Computed values

formula & space group & functional & remark & result \\
\hline
IrAuSb4 & P2_1/c, #14 & r²SCAN & - & mean net atomic charge of Ir from Bader analysis -0.86 e; mean net atomic charge of Au from Bader analysis -0.72 e; mean net atomic charge of Sb from Bader analysis 0.39 e \\
AgTe2F9 & P-1, #2 & r²SCAN & - & calculated bandgap 4.13 eV \\
MgZn6V12O24 & P1 & HSE06 & - & calculated smallest valence-to-conduction band separation at the same k-point 1.70 eV \\
AgBi2F8 & C2/m, #12 & r²SCAN & - & hull distance 80 meV atom⁻¹; cohesive energy per atom 3.50 eV atom⁻¹; ρ 7.35 g/cm^3; formation enthalpy with spin-orbit coupling -2.075 eV atom⁻¹ \\
Fe2Ni3Rh & Cmmm, #65 & r²SCAN & - & interband ε2 averaged over 800–2500 nm 36 \\
Ba3CrS5 & P6_3/mcm, #193 & r²SCAN & - & V/N 25.0 A^3/atom \\
Tl2Mn3S6 & C2/m, #12 & r²SCAN & - & mean net atomic charge of Tl from Bader analysis 0.61 e; mean net atomic charge of Mn from Bader analysis 1.35 e; mean net atomic charge of S from Bader analysis -0.88 e \\
Ca2CeF8 & C2/m, #12 & HSE06 & - & calculated bandgap 3.88 eV \\
La2W2O9 & P-1, #2 & r²SCAN & - & bulk elastic modulus 103 GPa \\
Ba2Mg12Al7 & P-3, #147 & r²SCAN & - & main component Vzz of the EFG tensor at Ba -3.68 ×10²¹ V/m²; (Vxx − Vyy)/Vzz at the Ba site 0.00; magnitude of CQ(Ba) 21.0 MHz; highest Ba NQR frequency 10.5 MHz \\
AgMgPt2O6 & Cmmm, #65 & r²SCAN & - & bulk elastic modulus 185 GPa \\
TaFe4Al3 & P4/mmm & r²SCAN & - & shear elastic modulus 107 GPa; Young's modulus 261 GPa; transverse contraction ratio 0.21; ρ 7.83 g/cm^3; K 152 GPa; Ranganathan–Ostoja-Starzewski anisotropy index 0.22 \\
La3CuAl3Ge2 & P-62m, #189 & r²SCAN & - & unscreened plasma frequency 2.79 eV; r.m.s. Fermi speed 3.81 ×10⁵ m/s; ρ0λ product 25.2 ×10⁻¹⁶ Ω m²; smallest principal plasma frequency 2.37 eV; plasma frequency along the direction where it is highest 2.97 eV; ρλ product along the best axis 22.4 ×10⁻¹⁶ Ω m² \\
SrNi2Al5 & Immm, #71 & r²SCAN & - & CIELAB lightness 76; a* -2; color parameter b* 0.00; chroma (C*ab) 2 \\
C18H28MnN6O2S2 & P-1, #2 & HSE06 & - & calculated smallest valence-to-conduction band separation at the same k-point 4.17 eV \\
CaAg(SeO3)2 & C2/c, #15 & r²SCAN & - & mean net atomic charge of Ag from Bader analysis 0.98 e; mean net atomic charge of Ca from Bader analysis 1.68 e; mean net atomic charge of Se from Bader analysis 2.02 e; mean net atomic charge of O from Bader analysis -1.12 e \\
La2Ir3AuGa4 & P-4m2, #115 & r²SCAN & metallic, and in good metals electrons carry most of the heat & bulk-to-shear modulus ratio 5.81; P-wave velocity VP 3.77 km s⁻¹; transverse elastic wave velocity vt 1.41 km s⁻¹; average sound velocity 1.60 km s⁻¹; Debye temperature 178 K; glass limit of κ_lat 0.51 W m-1 K-1 \\
CaMnTeO6 & P-31c, #163 & r²SCAN+U & - & shear elastic modulus 61.2 GPa; Young's modulus 156 GPa; transverse contraction ratio 0.28; ρ 4.74 g/cm^3; K 106 GPa; Ranganathan–Ostoja-Starzewski anisotropy index 0.85 \\
YZrSb2 & R-3m, #166 & r²SCAN+rVV10 & - & Bader volume averaged over Y sites 16.6 Å³; Bader volume averaged over Zr sites 16.5 Å³; Bader volume averaged over Sb sites 37.1 Å³ \\
RbThSe2F & P2_1/m, #11 & r²SCAN+rVV10 & - & Bader volume averaged over Rb sites 28.5 Å³; Bader volume averaged over Th sites 21.7 Å³; Bader volume averaged over Se sites 42.7 Å³; Bader volume averaged over F sites 17.6 Å³ \\
KTl3F6 & P21/c & r²SCAN & - & m*_DOS (electrons) 2.7 m0; 300 K effective density of conduction-band states NC 1.1e+20 cm^-3; energy difference between the first and second conduction bands 0.00 eV; mh* 4.7 m0; m*_DOS,h 4.7 m0; effective density of states in the valence band at room temperature 2.5e+20 cm^-3 \\
Ba2BiCoO5 & Cmc2_1, #36 & r²SCAN+U & - & total magnetic moment per atom 0.00 μB per atom \\
Y4AuC2Sb & P-6m2, #187 & HSE06 & - & calculated bandgap 0.00 eV \\
La6Ag3Al & P21/m & r²SCAN & - & per-atom electron population of the occupied Al(3p) states 2.1; EF-referenced center of mass of the occupied Al 3p partial DOS -1.28 eV \\
RbTlCdBr4 & P2_1/m, #11 & r²SCAN+rVV10 & - & valence-band hole effective mass at an angle of 19° to the reciprocal axis c* 1.7 m0; hole effective mass along the b axis 2.5 m0; effective hole mass along a direction 19° from the a axis 3.8 m0 \\
Pd3Se2S & P4_2/mbc, #135 & r²SCAN & - & nearest-neighbour bond length d(Pd–S) 2.33 Å; nearest-neighbour bond length d(Pd–Se) 2.45 Å \\
MoBr2Cl2 & C2/m, #12 & r²SCAN+U+rVV10 & - & per-atom electron population of the occupied Mo(4d) states 4.5; per-atom electron population of the occupied Br(4p) states 5.2; bromine 4p band centre (filled states only, valence band top at zero) -2.53 eV; per-atom electron population of the occupied Cl(3p) states 5.3; chlorine 3p band centre (filled states only, valence band top at zero) -2.14 eV \\
Ta6MnIn & Pm-3, #200 & r²SCAN & - & stiffness matrix element C11 356 GPa; stiffness matrix element C12 90.8 GPa; stiffness matrix element C44 82.4 GPa \\
La4Rh3Pd & Pmm2, #25 & r²SCAN & - & stiffness matrix element C44 36.0 GPa; stiffness matrix element C55 13.5 GPa; stiffness matrix element C66 16.2 GPa \\
NaTl2PaBr8 & P2/m, #10 & r²SCAN+rVV10 & - & energy separation between the two highest valence bands 0.25 eV \\
V3Te2 & I4/mmm, #139 & r²SCAN+rVV10 & - & spin contribution to the total magnetic moment with SOC 0.75 μB per formula unit \\
Fe2AlGe & P4/mmm & r²SCAN & - & per-atom electron population of the occupied Fe(3d) states 7.0; EF-referenced center of mass of the occupied Fe 3d partial DOS -2.12 eV; per-atom electron population of the occupied Al(3p) states 2.3; EF-referenced center of mass of the occupied Al 3p partial DOS -4.28 eV; per-atom electron population of the occupied Ge(4s) states 1.3; EF-referenced center of mass of the occupied Ge 4s partial DOS -9.91 eV \\